[DFT (PBEsol)] GaAlP2 (P3m1): length of lattice vector a = 3.847 Å, c-axis length = 6.333 Å, theoretical density = 3.245 g cm⁻³, mean nearest-neighbor separation = 2.360 Å, average distance between Ga and its 4 nearest neighbours = 2.361 Å